{"compound": "B hopping along Si⁰-Si¹⁺-O at a Si(001)/SiO2 interface, model A (entry 27: Si-Si 2.35 Å, Si-O-Si 141°) with charge +1", "method": "PET-MAD (a learned potential)", "E_form vs. the atom in crystalline Si and a host of equal charge [eV]": 2.85, "migration barrier Em [eV]": 1.12}